Simulation summary

According to PBEsol on rescaled r2SCAN geometries, a freestanding 1.76-nm-thick (0001)-oriented thin film of NbSi$_2$ [P6$_2$22] (thickness of 8 atomic planes) has a density of states at the Fermi level of 0.614 states/(eV atom).
According to GGA-PBEsol, antisite disorder in ScAl [Pm-3m] (long-range order parameter 0.00, where 1 is ordered and 0 random, begun with parallel moments) (remark: the lattice partly rebuilt itself on relaxing; a cell changed shape, which a film might not allow; relaxed without spin) has a density of states at the Fermi level of 0.90 states/(eV atom) and an energy above the perfect crystal of 0.205 eV/atom.
According to r2SCAN on PBEsol geometries, randomly placed Ti atoms on W sites in WC [P-6m2] (11.8 per 100 lattice sites, or 24% of the W sites) has a density of states at the Fermi level of 0.47 states/(eV atom).
According to GGA-PBEsol, a random distribution of Ru on the Al sublattice of Al$_3$Ru$_2$ [I4/mmm] (5% of Al sites or 3.0 defects per 100 total sites, initial magnetic moments parallel) (remark: relaxed without spin) has a density of states at the Fermi level of 0.40 states/(eV atom).
According to GGA-PBEsol, vanadium atoms randomly occupying molybdenum lattice sites in Mo [Im$\bar{3}$m] (N$_{defects}$/N$_{sites}$ = 6.0/100) has a density of states at the Fermi level of 0.52 states/(eV atom).
At the r2SCAN on PBEsol geometries level, a random distribution of Sb on the Ir sublattice of Ir [Fm$\bar{3}$m] (N$_{defects}$/N$_{sites}$ = 2.9/100) shows a density of states at the Fermi level of 0.85 states/(eV atom).
According to r2SCAN on PBEsol geometries, a random distribution of Zr on the Sc sublattice of ScAl$_3$ [Pm$\bar{3}$m] (5.8 defects per 100 lattice sites, i.e. 23% of the Sc sublattice) has a density of states at the Fermi level of 0.28 states/(eV atom).
According to r2SCAN on PBEsol geometries, a random distribution of Nb on the Cu sublattice of Cu [Fm$\bar{3}$m] (N$_{defects}$/N$_{sites}$ = 2.9/100) has a density of states at the Fermi level of 0.33 states/(eV atom).